Simulation summary

amorphous InGaZnO4 (cooled at 270 K/ps), O atom (bonded to 2 Ga and 2 Zn; 2.38 Å from the defect) at an O vacancy holding two H (charge 0; as two H on metals; the missing O was bonded to 2 In and 2 Zn; nearest metals Zn at 1.8 Å, Zn at 2.0 Å, In at 2.2 Å, Ga at 3.4 Å and Ga at 3.5 Å) | DFT-r2SCAN (remark: not checked against measurements; a learned potential made the glass; includes a lasting rearrangement of the glass; with the core hole its sign may differ) | initial-state oxygen 1s core-electron binding energy minus its mean value in the film without defects 0.44 eV | initial-state contribution to the O 1s binding energy shift, referenced to the same atom with no defect present -0.39 eV